DFT results

RPBE//r²SCAN+rVV10 gives the reaction SiCl2(g) + H* → SiHCl2* (insertion in a surface bond) at a surface Si atom on H-covered Si(110) (1.25 nm² cell) (remark: not checked against measurements) a ΔE_ads before reaction (negative if bound) of 0.08 eV and an E_rxn (product vs. separated reactants) of -1.00 eV.
HSE06-D3(BJ)//r²SCAN+rVV10 predicts that the etch step (*O)3Si(SH) + HF(g) → (*O)2SiF(SH) + *OH (HF breaking the Si-O back bond) on hydroxylated (101) face of α-cristobalite (SiO2) bearing 4.9 Q³ silanols per nm² (computational cell spanning 1.63 nm² in the surface plane) (remark: not checked against measurements) has an energy of adsorption before reaction (negative = favourable) of -0.53 eV, an energy of reaction (infinitely separated reactants to product) of 0.64 eV and a reaction energy at the most favourable site found (product relative to separated reactants) of -0.30 eV.